{"compound": "substitutional N on the O site in amorphous In-Zn-O (In:Zn = 1:3)", "system": "replacing O that was bonded to Zn at 1.92, 1.96, 1.99 and 2.02 Å, Fermi energy at the conduction band edge, with respect to ½N₂ and ½O₂", "method": "DD-PBE0", "remark": "a learned potential made the glass; not checked against measurements, and a related check on crystals missed; a single hole may be bound too weakly; one site in one model", "defect formation energy E^f[X^q] for q = 0 [eV]": 4.71}
{"compound": "surface reaction cyclo[CCHCHCHCH](ads) → cyclo[CCCHCHCH](ads) + H(ads) on Al₃Sc(111) with mixed Al/Sc termination", "method": "harmonic transition-state theory on RPBE//rev-vdW-DF2", "log10 of the forward rate constant in s⁻¹ at 200 °C": -0.2, "log10 of the forward rate constant in s⁻¹ at 300 °C": 2.1, "log10 of the forward rate constant in s⁻¹ at 400 °C": 3.8, "log10 of the backward rate constant in site⁻¹ s⁻¹ at 300 °C and unit coverages": 1.7}
{"compound": "a-In–Ga–Zn–O with cation ratio In:Ga:Zn = 2:1:2", "system": "O atom (bonded to 3 In and 1 Zn; 2.75 Å from the defect) at an O vacancy (charge 0; the missing O was bonded to 1 In, 1 Ga and 1 Zn; nearest metals Ga at 1.6 Å, Zn at 1.6 Å, In at 2.0 Å, In at 3.5 Å and Ga at 3.6 Å)", "method": "LAK on r2SCAN geometries", "remark": "such values missed their lab check; a learned potential made the glass", "electric quadrupole coupling constant C_Q of the O-17 nucleus [MHz]": 2.04}
{"compound": "Si(100)-(2×1) with two H per dimer, one on each dimer atom", "system": "reaction Si-H* + Si3H8 → Si-SiH(SiH3)2* + H2, 1.18 nm² surface unit cell", "method": "r2SCAN+rVV10", "remark": "this method missed its lab check on barriers", "surface reaction barrier starting from the adsorbed state [eV]": 2.36, "ΔETS (vs. separated reactants) [eV]": 1.93}
{"compound": "Al_Rh in the outermost atomic layer of Rh(100)", "method": "RPBE on rescaled rev-vdW-DF2 geometries", "remark": "the same calculation in rev-vdW-DF2 missed its lab check on pure metals", "substitution energy E_sub (Al on the Rh site, elemental solid reference states) [eV]": -1.85, "energy change on moving the impurity to this site from an equivalent site 3.7 Å below the surface [eV]": -0.17}
{"compound": "CaSb₂", "space_group": "P2₁/m, no. 11", "system": "r2SCAN-optimized geometry with lattice parameters b < a < c", "method": "r2SCAN+SOC", "remark": "without dispersion, so weakly bound layers or chains may lie too far apart", "resistivity times electron mean free path (same λ for all states, from the directional mean of the conductivity) [×10⁻¹⁶ Ω m²]": 71.8}
{"compound": "fourth transition state in the aqueous cleavage of the Si-O bond of Si(OH)2F-OSi(OH)3 (a cluster model of SiO2) by water (helped by NH4⁺)", "system": "3 further explicit waters, etchant at 1 mol/L, associative path; at this point: Si-O breaks", "method": "ωB97M-V/SMD//B3LYP-D4", "Wiberg bond index of the Si–O bond to the leaving group": 0.20, "IAO atomic charge at the Si centre [e]": 1.97, "IAO charge on the leaving O [e]": -0.88}
{"compound": "the reaction Al(CH3)Cl2* → Al(CH3)Cl* + Cl* on Al-terminated Al3Ta(110)", "method": "RPBE//rev-vdW-DF2", "activation energy from the adsorbed reactant [eV]": 0.40, "saddle-point energy with respect to the gaseous reactant [eV]": -0.75}
{"compound": "Mo2RuB2", "space_group": "Pnnm", "system": "r2SCAN structure, axes c < a < b", "method": "r2SCAN+SOC", "average Fermi velocity [×10⁵ m/s]": 3.09}
{"compound": "amorphous In-Ga-O with In:Ga = 1:1", "system": "In atom (neighbours O at 2.06, 2.07, 2.10, 2.10 and 2.42 Å; nearest metal Ga at 3.02 Å; 3.28 Å from the defect) at interstitial H (charge +1; as a hydroxyl; nearest metals In at 2.7 Å, In at 2.7 Å, In at 2.7 Å, Ga at 3.0 Å and In at 3.3 Å)", "method": "r2SCAN ΔSCF", "remark": "not checked against measurements; a learned potential made the glass; without the cell's charged background, about 0.2 eV higher per unit of positive charge", "ΔBE(In 3d) relative to the In mean in the defect-free film [eV]": 0.20}
{"compound": "amorphous Ga-Zn oxide (Ga:Zn = 1:1)", "system": "O atom (neighbours Ga at 1.85 Å (which has 4 O), Zn at 2.01 Å (5 O), Zn at 2.04 Å (4 O), Zn at 2.07 Å (4 O); 2.53 Å from the defect) at interstitial H (charge 0; as H on metal; nearest metals Zn at 1.7 Å, Zn at 1.8 Å, Ga at 3.2 Å, Ga at 3.3 Å and Ga at 3.3 Å)", "method": "LAK on r2SCAN geometries", "remark": "a learned potential made the glass; the structure isn't a minimum in HSE06; this form is never the stable one in HSE06", "s-orbital spin population in the atom's PAW sphere [electrons]": 0.004, "p-orbital spin population in the atom's PAW sphere [electrons]": 0.111}
{"compound": "amorphous InGaZnO4 of low density (5.24 g/cm³)", "system": "Zn atom (neighbours O at 1.85, 1.92, 2.02 and 2.19 Å; nearest metal Zn at 2.76 Å; 2.3 Å from the defect) at an O vacancy (charge +2; the missing O was bonded to 2 In and 2 Zn; nearest metals In at 2.0 Å, Zn at 2.2 Å, Zn at 2.3 Å, Ga at 3.4 Å and Ga at 3.8 Å)", "method": "r2SCAN", "remark": "such values missed their lab check; a learned potential made the glass; includes a lasting rearrangement of the glass; the sign means little, as η is near 1", "electric quadrupole interaction constant C_Q(⁶⁷Zn) [MHz]": -31.3, "EFG asymmetry parameter η": 0.93}
{"compound": "Ta in place of one Pt atom 4.0 Å below the Si-terminated PtSi(011) surface", "system": "axes b < a < c", "method": "rev-vdW-DF2", "Ta height above the topmost atoms of the clean surface [Å]": -3.72, "shift of Ta from its lattice site [Å]": 0.31, "nearest-neighbor Ta–Si distance [Å]": 2.49, "nearest-neighbor Ta–Pt distance [Å]": 2.86, "atoms-in-molecules (AIM) charge of tantalum [e]": 0.99, "maximum host-atom displacement Δr_max [Å]": 0.20}
{"compound": "atom of chlorine replacing scandium at the coincidence interface joining the (111) face of Al₃Sc to the (0001) face of ruthenium", "system": "most stable site, one solute atom per 0.87 nm², matched at 3:13 surface cells, rotated by 16.1°, Ru strained by 2.7% and 2.7%", "method": "r2SCAN", "remark": "an idealized interface, with no sites tried inside the Ru", "r_min(Cl–Ru) measured from the solute [Å]": 2.30, "r_min(Cl–Al) measured from the solute [Å]": 2.82, "Bader partial charge of the Cl impurity atom [e]": -0.89, "Voronoi volume of the Cl solute [Å^3]": 16.4}
{"compound": "m-HfO₂", "system": "nitrogen-on-oxygen substitution (NO), O sublattice position coordinated by 3 Hf atoms, mean separation 2.08 Å, total spin magnetization 1 μB (charge state +4), 0 μB (charge state +3), metastable state of the +4 defect", "method": "DD-r2SCAN", "remark": "it has rearranged away from the named sites; one charge is never the lowest (negative U); such barriers missed their lab check, and real ones can be far lower", "non-radiative electron-capture barrier by Marcus theory, starting from charge state +4 [eV]": 2.14}
{"compound": "α-Al₂O₃", "system": "arsenic-on-oxygen substitution (AsO)", "method": "HSE06", "remark": "the host's gap may be too narrow; not checked against measurements", "(+3/+1) charge transition level above the VBM [eV]": 3.49, "(+3/+1) charge transition level below the CBM [eV]": 4.62, "(+1/0) charge transition level above the VBM [eV]": 3.82, "(+1/0) charge transition level below the CBM [eV]": 4.29, "(0/−1) charge transition level above the VBM [eV]": 4.62, "(0/−1) charge transition level below the CBM [eV]": 3.49}